DFT results

Task: estimate the r2SCAN+rVV10 result for vacant O site near the boundary between non-crystalline HfO2 and non-crystalline Al2O3 (1.9 Å into the amorphous HfO2 from interface 1, total charge 0, reaction: the O vacancy + H2 → 2 H on its cations) (remark: one path at one site in one model; not checked against measurements).
Answer: E_a,fwd 0.11 eV, reverse reaction barrier 1.39 eV and reaction energy (negative = exothermic) -1.28 eV

Q: What does optB88-vdW//rev-vdW-DF2 give for Al(CH3)3 adsorbed on the Al-terminated Al3Ti(110) surface (remark: the same calculation in rev-vdW-DF2 missed its lab check on binding energies; some starts fell apart, so it may be short-lived)?
A: The harmonic ΔG_ads at 200 °C, 10 Pa is 0.51 eV, the harmonic ΔG_ads at 300 °C, 10 Pa is 0.79 eV and the harmonic ΔG_ads at 400 °C, 10 Pa is 1.06 eV.

Q: What does PBE0-D3(BJ) give for the gas-phase reaction Zr(nPr)Cl3 → ZrHCl3 + propene?
A: The imaginary frequency of the transition state (absolute value) is 171 cm⁻¹, the TS C-H bond distance (cleaving bond) is 1.895 angstrom, the TS Zr-C bond distance (cleaving bond) is 2.510 angstrom and the R_TS(Zr-H) for bond formation is 1.841 angstrom.

Q: What does HSE06 hybrid DFT give for V_O in an W(110)/a-HfO2/W(110) stack with 6.2 extra O atoms per nm² (in a-HfO2, 5.7 Å from the outermost atomic plane of the electrode at interface 1, coordinated by 4 Hf, 8.8×10¹³ cm⁻²) (remark: one site in one model; includes another atom's leaving its site; includes a wider rearrangement of the stack; not checked against measurements)?
A: The formation energy at the metal gate Fermi level, chemical potential from O2 molecules is 4.07 eV, the reaction energy for O scavenging from this site by the electrode, interstitial incorporation in its interior (negative = exothermic) is 4.65 eV and the relocation energy of oxygen from this site to the nearest interface (negative if favorable) is 0.33 eV.

Q: What does r2SCAN+rVV10 give for a single molybdenum adatom on Ta(110) whose surface layer is a quarter In (remark: the added element's arrangement is assumed)?
A: The closest Ta separation at the energetically most favourable adsorption site is 2.50 angstrom, the Δz from the clean surface's topmost atom, at the most stable binding site is 1.26 angstrom, the QTAIM (Bader) charge at the minimum-energy site is -0.44 e and the adatom local spin magnetic moment, magnitude, by Hirshfeld analysis at the energetically most favourable site is 0.00 μB.

Q: What does ωB97M(2)//PBE0-D3(BJ) give for the gas-phase reaction Ru(CO)4(NMe3) → Ru(CO)4 + NMe3 (remark: this method missed its lab check)?
A: The bond-breaking enthalpy at 298 K is 116.2 kJ mol⁻¹.

Q: What does r2SCAN meta-GGA give for Mn occupying an interfacial Ti site in the coherent C54 TiSi2(001)/O-terminated α-quartz SiO2(0001) heterostructure (substituting on the most open Ti site, one solute atom per 0.59 nm², matched at 1:1 surface cells, rotated by 0.1°, SiO2 strained by -2.9% and -3.4%, with a the shortest axis and c the longest) (remark: not checked against measurements; an idealized interface, with no sites tried inside the SiO2)?
A: The energy change on moving the solute from a substitutional site in bulk TiSi2 to the segregation site is -0.40 eV.

Q: What does GGA-PBEsol give for CaCu5-type YCu5 [P6/mmm] (remark: not checked against measurements)?
A: The (ρ₀λ)_a, constant mean free path is 13.3 ×10⁻¹⁶ Ω m², the c-axis ρ₀λ figure of merit in the constant-mean-free-path approximation is 6.12 ×10⁻¹⁶ Ω m² and the ρλ averaged over directions at constant λ is 9.56 ×10⁻¹⁶ Ω m².

Q: What does transition-state theory on r2SCAN+rVV10 give for the reaction O-H* + HfCpCl3 → O-Hf(C5H5)Cl2* + HCl (HfCpCl3 = trichloro(cyclopentadienyl)hafnium) on a-Ta2O5 with an OH site density of 4.7 sites/nm² (surface cell area 1.27 nm², p = 10 Pa) (remark: this method missed its lab check on sticking probabilities; includes a surface proton's move; one patch of a glass that a learned potential made; other bonds change too; the slab has a lower form; with estimated vibrations)?
A: The log10 of the site-normalized net reaction rate in s⁻¹ at 150 °C, with competing channels neglected is 2.2, the log10 of the site-normalized net reaction rate in s⁻¹ at 250 °C, with competing channels neglected is 3.9, the log10 of the site-normalized net reaction rate in s⁻¹ at 350 °C, with competing channels neglected is 4.0 and the log10 of the site-normalized net reaction rate in s⁻¹ at 450 °C, with competing channels neglected is 4.0.

Task: estimate the r2SCAN+rVV10 result for the reaction O-H* + MoCl5 → O-MoCl4* + HCl at a full inhibitor layer of 3-hexyne (bound by hexyne + H* → C6H11*; 2.7 per nm²), less one molecule per cell, on a-TiO2 with an OH site density of 4.1 sites/nm² (simulation cell cross-section 1.46 nm²) (remark: not checked against measurements; one patch of a glass that a learned potential made; the separated products may be too high).
Answer: overall reaction energy, separated reactants to separated products -0.57 eV

Q: What does ωB97M-V//ωB97X-D3(BJ) give for the gas-phase dissociation GaMe(OAc)⁺ → Ga(OAc) + CH3⁺ (remark: not checked against measurements)?
A: The dissociation energy at 0 K is 4.43 eV.

Q: What does rev-vdW-DF2//r2SCAN+rVV10 give for the reaction PhPO3H2 → C6H6O3P* + H* (by O-H scission; PhPO3H2 = phenylphosphonic acid) on clean Ru(0001) (simulation cell cross-section 1.01 nm²) (remark: r2SCAN+rVV10 missed its lab check on barriers)?
A: The activation energy from the adsorbed state is 0.23 eV and the ΔE_TS (vs. separated reactants) is -3.07 eV.